Calculated properties

1. (150)-oriented Zr2AuN surface (space group Cmcm): r²SCAN vacuum work function 3.45 eV
2. Ni4Co2O5(O2) (space group P-3m1), (0001) facet: r²SCAN+U vacuum work function 7.59 eV
3. (132)-oriented Th2Tc3CoSi4 surface (space group Ccce), without spin polarization: r²SCAN vacuum work function 4.03 eV
4. β-MoB (space group Cmcm), (111) surface: r²SCAN vacuum work function 4.74 eV
5. (100)-oriented cubic Laves phase NbCo2 surface: r²SCAN vacuum work function 4.12 eV
6. (121)-oriented AuCd4 surface (space group I4/m): r²SCAN+rVV10 vacuum work function 4.29 eV
7. BaGdO2 (space group R-3m), (11-26) surface: r²SCAN vacuum work function 2.44 eV
8. (0001)-oriented Ta2InC surface (space group P63/mmc): r²SCAN vacuum work function 4.04 eV